First-principles data

1. FeGeMn2 in P4/mmm: PBEsol K0 210 GPa
2. AuCuRb2Te2 in P-6m2: PBEsol K0 32 GPa
3. Ca4Ga3LiN6 in Im-3m: PBEsol K0 68 GPa
4. Al4CuRh3 in P4/mmm: PBEsol K0 188 GPa
5. Ag6AuLiPt4 in I4/mmm: r2SCAN K0 138 GPa
6. Zn6Se2TeS3 in P1: PBEsol K0 68 GPa
7. Hf2N2O in I4/mmm: r2SCAN K0 173 GPa
8. Co2MgNNi in P4/mmm: PBEsol K0 191 GPa
9. ordered MgSe1.5S0.5 in Pm: PET-MAD-S 1.6 (machine-learned potential) (remark: doubtful: the cell is unstable against strain in DFT) K0 54 GPa
10. half-Heusler GeIrTa: HSE06 K0 221 GPa
11. Cl4InMgTl in Cm: PBEsol K0 15 GPa
12. ordered CdS0.75Te0.25 in P3m1: PBEsol K0 54 GPa
13. TiNbGaC in P-3m1: PBEsol K0 168 GPa
14. Al4MoPt2Ti in Pmmm: PBEsol K0 171 GPa
15. Hf3NO in R3m: PBEsol K0 209 GPa
16. ZrSn2O6 in P-31m: PET-MAD-S 1.6 (machine-learned potential) K0 196 GPa
17. Cu2Ir2Mo3W in C222: MACE-MPA-0 (machine-learned potential) K0 283 GPa
18. GaNY3 in Pm-3m: PBEsol K0 96 GPa
19. Ca2CuRh3 in R-3m: PBEsol K0 125 GPa
20. SrIr2As2 in I4/mmm: PBEsol K0 101 GPa
21. AlTi2 in P6_3/mmc: PET-OMAD-S (machine-learned potential) K0 106 GPa
22. Mg6SSe2Te3 in Pm: MACE-MPA-0 (machine-learned potential) K0 43 GPa
23. HfN3NbTi in I4mm: PBEsol K0 283 GPa
24. CaNa4Sb2 in R-3m: PET-OMAD-S (machine-learned potential) K0 24 GPa